Simulation summary

Compound & Case & Method & Remark & G_ads (harmonic), 10 Pa, 200 °C [eV] & G_ads (harmonic), 10 Pa, 300 °C [eV] & G_ads (harmonic), 10 Pa, 400 °C [eV] \\
\hline
adsorbed CH3OH on Mo(110) & - & optB88-vdW//rev-vdW-DF2 & the same calculation in rev-vdW-DF2 missed its lab check on binding energies & 0.30 & 0.53 & 0.76 \\
SiO adsorbed on the Si-terminated (10-11) surface of hexagonal MoSi2 & - & r2SCAN+rVV10//rev-vdW-DF2 & the same calculation in rev-vdW-DF2 missed its lab check on binding energies & -1.82 & -1.57 & -1.33 \\
atomic Cl adsorbed on Al/Ir-terminated IrAl(110) & - & RPBE//rev-vdW-DF2 & the same calculation in rev-vdW-DF2 missed its lab check on binding energies & -1.81 & -1.61 & -1.41 \\
AlCpI2 adsorbed on Al-terminated Al3Ti(110) & - & RPBE//rev-vdW-DF2 & the same calculation in rev-vdW-DF2 missed its lab check on binding energies; some starts fell apart, so it may be short-lived & 0.38 & 0.66 & 0.94 \\
surface-bound Zn(C2H5)(acac) on Cu(111) & acac: acetylacetonate & rev-vdW-DF2 & this method missed its lab check on binding energies & 0.18 & 0.46 & 0.73 \\
CH3CCH on Si-terminated NiSi2(111) & - & rev-vdW-DF2 & this method missed its lab check on binding energies & -0.45 & -0.18 & 0.09 \\
Ru(acac)2(CO)2 adsorbed on Ru(10-15) & acac: acetylacetonate & r2SCAN+rVV10//rev-vdW-DF2 & the same calculation in rev-vdW-DF2 missed its lab check on binding energies; some starts fell apart, so it may be short-lived & -2.59 & -2.23 & -1.88 \\
CH3CHCH2 adsorbed on Si-terminated TaSi2(10-12) & - & optB88-vdW//rev-vdW-DF2 & the same calculation in rev-vdW-DF2 missed its lab check on binding energies & 0.36 & 0.64 & 0.92 \\
Al(CH3)BrCl adsorbate on γ-phase TiAl(110) with Al termination & - & rev-vdW-DF2 & this method missed its lab check on binding energies & -0.42 & -0.15 & 0.12 \\
Co/Si-terminated CoSi(100) with adsorbed CoCl2 & - & r2SCAN+rVV10//rev-vdW-DF2 & the same calculation in rev-vdW-DF2 missed its lab check on binding energies; the slab's lower magnetic state isn't used & -2.05 & -1.77 & -1.49 \\
SiCl3OH on Ru/Si-terminated RuSi(110) (CsCl prototype) & - & rev-vdW-DF2 & this method missed its lab check on binding energies & 0.73 & 1.00 & 1.25 \\
N/Ti-terminated TiN(100) with adsorbed CH3CH2CH3 & - & rev-vdW-DF2 & this method missed its lab check on binding energies & 0.76 & 0.98 & 1.19 \\